DFT results

## H₃PO₄-promoted hydrolytic Ge-H bond rupture in the GeH₂(GeH₃)-H germanium cluster in water, with 3 extra water molecules treated explicitly, 1 mol L⁻¹ etchant, direct pathway involving no adduct
ωB97M-V/C-PCM//B3LYP-D4 results
remark: this method missed its lab check; ωB97M-V's barriers for Ge and SiGe are far above those from measured etch rates
Gibbs energy barrier at 25 °C (largest rise from the reactants or any minimum reached first): 170.5 kJ/mol
log10 of the Eyring rate per bond in s⁻¹ (25 °C, 1 mol/L of etchant): -17.1

## hydrolytic cleavage of the aluminum–oxygen bond of the Al₂O₃ model compound AlF₂(H₂O)-OAl(OH)₂(H₂O) by H₃O⁺ in aqueous acid, microsolvated by 3 additional H2O, c(etchant) = 1 mol/L, bond hydrolysis
ωB97M-V/C-PCM//B3LYP-D4 results
remark: this method missed its lab check; the metal has fewer neighbors than in many solids, so may react far more easily than its film; the metal may hold too few waters; ωB97M-V's barriers on metals are below measured ones; forms with a further bridge, which can be much lower, were left out
Gibbs energy barrier at 25 °C (largest rise from the reactants or any minimum reached first): 40.6 kJ/mol
log10 of the Eyring rate per bond in s⁻¹ (25 °C, 1 mol/L of etchant): 5.7

## the aqueous oxidation of the In-P bond of In(OH)2(H2O)-PH2 (a cluster model of InP) by H2O2, 6 further explicit waters, etchant at 1 mol/L, multistep oxidation
ωB97M-V/C-PCM//B3LYP-D4 results
remark: this method missed its lab check; probably too high, as this functional overestimates saddles with a long O-O bond; the metal has fewer neighbors than in many solids, so may react far more easily than its film; the metal may hold too few waters; ωB97M-V's barriers on metals are below measured ones
Gibbs energy barrier at 25 °C (largest rise from the reactants or any minimum reached first): 129.2 kJ/mol
log10 of the Eyring rate per bond in s⁻¹ (25 °C, 1 mol/L of etchant): -9.8

## the aqueous cleavage of the Si-O bond of Si(OH)3-OSiH3 (a cluster model of SiO2) by HF2⁻, 6 further explicit waters, etchant at 1 mol/L, associative path
LC-ωPBE-D3(BJ)/SMD//B3LYP-D4 results
remark: this method missed its lab check
Gibbs energy barrier at 25 °C (largest rise from the reactants or any minimum reached first): 58.1 kJ/mol
log10 of the Eyring rate per bond in s⁻¹ (25 °C, 1 mol/L of etchant): 2.6

## silicon nitride Si-N scission by OH⁻ with N(CH₃)₄⁺ (aqueous, cluster model Si(NH₂)₂(OH)-N(SiH₃)₂), 1 M pre-complexed etchant, +3 explicit H2O, associative route, alternative to the lowest route found
ωB97M-V/SMD//B3LYP-D4 results
remark: this method missed its lab check; ωB97M-V's Si-N barriers are far below those from measured etch rates
Gibbs energy barrier at 25 °C (largest rise from the reactants or any minimum reached first): 65.8 kJ/mol

## wet-etch step in which aqueous HF₂⁻ breaks the Mo-O bond of the MoO₃ cluster model MoO₂(OH)-OMoO₂OH, no explicit water beyond the model, etchant concentration 1 mol·L⁻¹, initial binding of the new group at the metal
PBE0-D3(BJ)/SMD//B3LYP-D4 results
remark: this method missed its lab check; another path, with a much lower barrier, may be taken instead; the metal has fewer neighbors than in many solids, so may react far more easily than its film; the metal may hold too few waters; with so few waters the barrier may be far off; ωB97M-V's barriers on metals are below measured ones; forms with a further bridge, which can be much lower, were left out
Gibbs energy barrier at 25 °C (largest rise from the reactants or any minimum reached first): 20.5 kJ/mol
log10 of the Eyring rate per bond in s⁻¹ (25 °C, 1 mol/L of etchant): 9.2

## HF-mediated aqueous cleavage, with H₃O⁺, of the Si-Si bond of SiF₂-Si on a cage edge, in a ten-atom silicon cluster model capped with H mimicking a (100) face, 1 M pre-complexed etchant, +3 explicit H2O, associative route, alternative to the lowest route found
PBE0-D3(BJ)/SMD//B3LYP-D4 results
remark: this method missed its lab check
Gibbs energy barrier at 25 °C (largest rise from the reactants or any minimum reached first): 105.2 kJ/mol

## the aqueous cleavage of the Si-Si bond of SiH2-SiH2 in the ring SiH2(SiH2)4 (a cluster model of amorphous silicon) by water, 3 further explicit waters, in pure water, direct path with no adduct
LC-ωPBE-D3(BJ)/SMD//B3LYP-D4 results
remark: this method missed its lab check
Gibbs energy barrier at 25 °C (largest rise from the reactants or any minimum reached first): 125.3 kJ/mol
log10 of the Eyring rate per bond in s⁻¹ (25 °C, in pure water): -9.2